Simulation summary

Calculations on neutral P on the Ga site (PGa) (site 2 of 5) in Ga₅PAs₂Sb₂ in P1 (30-atom supercell, elemental reference states) with MACE-MPA-0 (machine-learned potential) yield a formation energy of 1.80 eV.

With PBEsol, we obtain for neutral interstitial He (Heᵢ) in TiMn₂ in Fd3̄m (Mn-rich case, periodic cell with 24 atoms) a formation energy of 3.82 eV.

With MACE-MPA-0 (machine-learned potential), we obtain for a neutral B vacancy (next to 2 N) in B4N3P in Amm2 (64-atom cell, from the pure elements) a formation energy of 0.22 eV.

With PBEsol, we obtain for neutral interstitial N (Nᵢ) in Sr₃Cr₂O₈ in R3̄m (26-atom supercell, elemental reference states) a formation energy of 5.92 eV.

Calculations on a neutral In vacancy (next to 10 Ca and 2 In) in Ca7In3O2 in Cmmm (24-atom cell, from the pure elements) with r²SCAN yield a formation energy of 2.52 eV.

Calculations on neutral Ru on the Mo site (RuMo) in WMoRuIr in Pmmm (32-atom supercell, elemental reference states) with SG4 (remark: doubtful: it includes the strain energy of another functional's geometry) yield a formation energy of 0.09 eV.

Calculations on a neutral vacancy on the Ca sublattice (VCa) in CaFe₂Al₃ in Cmcm (24-atom supercell, elemental reference states) with MACE-MPA-0 (machine-learned potential) yield a formation energy of 2.03 eV.

With PET-MAD-S 1.6 (machine-learned potential), we obtain for a neutral vacancy on the Mg sublattice (VMg) (site 7 of 7) in Mg₁₄GaSn in Amm2 (32-atom supercell, elemental reference states) a formation energy of 0.78 eV.

Calculations on a neutral vacancy on the Ti sublattice (VTi) in ordered Hf₀.₅Ti₀.₅Al₂ in F4̄3m (48-atom supercell, elemental reference states) with r²SCAN yield a formation energy of 2.88 eV.

With HSE06, we obtain for a neutral vacancy on the Ba sublattice (VBa) (site 2 of 2) in Ba₂NiP in R3m (28-atom supercell, elemental reference states) (remark: doubtful: it includes the strain energy of another functional's geometry) a formation energy of 1.85 eV.

Calculations on a neutral Fe-on-Si antisite in Sc2FeSiSn in C2/m (30-atom cell, from the pure elements) with PBEsol yield a formation energy of 2.32 eV.

With PBEsol, we obtain for a neutral vacancy on the Sn sublattice (VSn) (site 1 of 3) in ordered Sn₀.₂₅Si₀.₇₅ in Pm (Si-rich case, periodic cell with 24 atoms) a formation energy of 1.13 eV.

Calculations on a neutral C vacancy (site 2 of 4) in MoSi3C4 in P1 (32-atom cell, from the pure elements) with vdW-DF-C09 (remark: doubtful: it includes the strain energy of another functional's geometry) yield a formation energy of 1.22 eV.

Calculations on a neutral Co vacancy in Ba2CoAgN in P4/mmm (30-atom cell, from the pure elements) with MACE-MPA-0 (machine-learned potential) yield a formation energy of 0.92 eV.

Calculations on a neutral vacancy on the Zr sublattice (VZr) in ScZr₃N in Pm3̄m (35-atom supercell, elemental reference states) with HSE06 (remark: doubtful: it includes the strain energy of another functional's geometry) yield a formation energy of 3.21 eV.

Calculations on neutral Ta on the Mo site (TaMo) (site 2 of 2) in TaNbMo₂S₈ in Pmm2 (24-atom supercell, elemental reference states) with r²SCAN+D3(BJ) yield a formation energy of -0.79 eV.

With MACE-MPA-0 (machine-learned potential), we obtain for a neutral vacancy on the Ge sublattice (VGe) (site 3 of 6) in SnGe₆STe₆ in Cm (42-atom supercell, elemental reference states) a formation energy of 0.09 eV.

With vdW-DF-cx, we obtain for a neutral vacancy on the Pb sublattice (VPb) (site 5 of 5) in Pb₅CdSe₃Te₃ in Pmm2 (24-atom supercell, elemental reference states) (remark: doubtful: it includes the strain energy of another functional's geometry) a formation energy of 2.14 eV.

With LAK, we obtain for a neutral vacancy on the Pt sublattice (VPt) in IrPtCuAl in F4̄3m (32-atom supercell, elemental reference states) (remark: doubtful: it includes the strain energy of another functional's geometry) a formation energy of 1.39 eV.

Calculations on a neutral vacancy on the Te sublattice (VTe) in CsLaSTe in R3m (28-atom supercell, elemental reference states) with r²SCAN+rVV10 yield a formation energy of 4.24 eV.

Calculations on a neutral F vacancy (site 1 of 6) in Ag3SbF12 in P-1 (32-atom cell, from the pure elements) with PBEsol yield a formation energy of 1.68 eV.

With r²SCAN, we obtain for a neutral native Sn interstitial (Snᵢ) in CoSn₈ in P31m (Co-rich case, periodic cell with 27 atoms) (remark: doubtful) a formation energy of -0.36 eV.

Calculations on neutral interstitial N (Nᵢ) in MnPt₇Ge₂Bi₂ in I4/mmm (24-atom supercell, elemental reference states) with BEEF-vdW (remark: doubtful: it includes the strain energy of another functional's geometry) yield a formation energy of 2.06 eV.

Calculations on a neutral vacancy on the W sublattice (VW) (next to 6 Ta and 2 W) in Ta₃W₅ in Im3̄m (W-rich case, periodic cell with 32 atoms) with PET-MAD-S 1.6 (machine-learned potential) yield a formation energy of 2.78 eV.

With optB86b-vdW, we obtain for a neutral Cu interstitial in In2Ga3As4Sb in Cm (30-atom cell, from the pure elements) (remark: doubtful: it includes the strain energy of another functional's geometry) a formation energy of 1.58 eV.

With r²SCAN, we obtain for neutral Pd on the Cu site (PdCu) (site 3 of 4) in Sc₃PdCu₈ in P3m1 (36-atom supercell, elemental reference states) a formation energy of -0.79 eV.

With r²SCAN, we obtain for a neutral vacancy on the vanadium sublattice (v_V) in Nb₂VMo in F4̄3m (32-atom supercell, elemental reference states) a formation energy of 3.05 eV.

Calculations on a neutral vacancy on the Pd sublattice (VPd) (site 3 of 4) in ZrPd₉Sb₂ in P4/mmm (24-atom supercell, elemental reference states) with HSE06 (remark: doubtful: it includes the strain energy of another functional's geometry) yield a formation energy of 1.42 eV.

With WC, we obtain for a neutral Ga vacancy (site 1 of 3) in InGa5P6 in P-4m2 (24-atom cell, from the pure elements) (remark: doubtful: it includes the strain energy of another functional's geometry) a formation energy of 4.32 eV.

Calculations on a neutral vacancy on the Cu sublattice (VCu) (4-fold site) in CaLa₂Cu₄Si₄ in Immm (33-atom supercell, elemental reference states) with MACE-MPA-0 (machine-learned potential) yield a formation energy of 1.36 eV.

Calculations on a neutral Sn interstitial in SrMnSn in P4/nmm (24-atom cell, from the pure elements) with PBEsol yield a formation energy of 1.67 eV.

With PET-OMat-S (machine-learned potential), we obtain for a neutral Ag-on-In antisite in Mg9AgIn2 in P4/mmm (48-atom cell, from the pure elements) a formation energy of -0.07 eV.